{"compound": "Ag2Au8GaIn", "space_group": "C2/m", "method": "r2SCAN", "mean bond length at the Ga site for 12-fold coordination [Å]": 2.891, "mean bond length at the In site for 12-fold coordination [Å]": 2.929}
{"compound": "Al2GaTi2Zn", "space_group": "P2/m", "method": "r2SCAN", "mean bond length at the Ga site for 12-fold coordination [Å]": 2.784}